Calculated properties

Zn$_{2}$BiSbO$_{6}$ (space group R-3) was studied in HISS, where its C13 equals 118.1 GPa, its C33 equals 184.2 GPa, its C44 equals 61.33 GPa, its ν$_{H}$ equals 0.336, its longitudinal wave velocity of the polycrystalline aggregate equals 5.804 km s⁻¹ and its v$_{t}$ (polycrystal) equals 2.886 km s⁻¹.

Within DFT (PBEsol), PdSe2 (space group P21/c) (at 2 GPa) is found to have a largest Se–ligand distance in the first coordination shell of 2.512 angstrom and a relative volume variation of -4.536 %.

Within optB88-vdW, Cs2SrSn2Se4 (space group C2/m) is found to have a bulk elastic modulus of 21 GPa.

ordered Hg$_{0.5}$Cd$_{0.5}$Te (space group Pmc2$_{1}$) was studied in r2SCAN meta-GGA, where its lowest optical phonon frequency at Γ (imaginary shown as negative) equals 18.29 1/cm, its directionally averaged lattice thermal conductivity κ$_{L}$ at 300 K equals 1.024 W/mK and its directionally averaged lattice thermal conductivity at 300 K without isotope scattering equals 1.027 W/mK.

Within MS2, ordered KNaS$_{0.5}$Se$_{0.5}$ (space group P4mm) is found to have a conduction-band effective mass of 0.30 mₑ.

Within WC, the sodium gallium sulfide NaGaS$_{2}$ (space group P-3m1) is found to have a C13 of 22.37 GPa, a C33 of 104.3 GPa, a C44 of 24.71 GPa, a ν$_{H}$ of 0.270, a longitudinal wave velocity of the polycrystalline aggregate of 5.362 km s⁻¹ and a v$_{t}$ (polycrystal) of 3.008 km s⁻¹.

Within MACE-MPA-0 (machine-learned potential), Be$_{3}$ZnSeTe$_{3}$ (space group Pm) is found to have a volume of 23.1 A^3/atom.

Mg2CdHgZn2Te6 (space group P2) (+2.4% biaxial strain in the (001) plane, other dimensions held) was studied in TPSSh, where its calculated E$_{gap}$ equals 0.86 eV.

Within HSE06 hybrid DFT, LaScN2 (space group Cmmm) is found to have a volume of 15.0 A^3/atom.

ordered Ba$_{0.25}$Sr$_{0.5}$Ca$_{0.25}$Te (space group P2/m) was studied in DFT (PBEsol) (remark: without LO-TO splitting), where its highest phonon wavenumber at q = 0 (without LO–TO splitting) equals 167 1/cm.

Within DFT-LDA, GeTe (space group Cmc2$_{1}$) (on the lattice of SiTe) is found to have a calculated E$_{gap}$ of 0.00 eV. In experiments on unstrained GeTe (amorphous), the optical gap is 0.7 eV (amorphous).

Within DFT (PBEsol), CdTl$_{4}$Sb$_{4}$Te (space group R3m) is found to have a C44 of 12.52 GPa, a ν$_{H}$ of 0.328, a longitudinal wave velocity of the polycrystalline aggregate of 2.798 km s⁻¹, a v$_{t}$ (polycrystal) of 1.415 km s⁻¹ and an elastic Debye temperature θ$_{D}$ of 142.6 K.

ordered Ta$_{0.25}$Nb$_{0.75}$ (space group P2/m) was studied in PBEsol+DMFT, where its highest long-lived on-site d-electron moment in the paramagnetic (PM) phase equals 0.125 μB, its max. instantaneous d moment equals 1.740 μB and its QP mass enhancement equals 1.091.

Within HSE06 hybrid DFT, CsTaOBrCl$_{3}$ (space group P1) (remark: doubtful: it includes the strain energy of another functional's geometry) is found to have a mixing enthalpy with respect to C2 CsTaOCl$_{4}$ and C2 CsTaOBr$_{4}$ of 1.245 meV per atom.

Within DFT (PBEsol), Ba2ZrTiO6 (space group Fm-3m) (+1.5% uniaxial strain along [111], other dimensions held) (remark: without LO-TO splitting) is found to have a highest phonon wavenumber at q = 0 (without LO–TO splitting) of 760 1/cm.

ordered In$_{0.25}$Ga$_{0.5}$Al$_{0.25}$Sb$_{0.75}$As$_{0.25}$ (space group P1) was studied in HISS, where its Vickers hardness (empirical model) equals 5.594 GPa, its longitudinal wave velocity of the polycrystalline aggregate equals 4.557 km s⁻¹, its v$_{t}$ (polycrystal) equals 2.644 km s⁻¹ and its elastic Debye temperature θ$_{D}$ equals 286.8 K.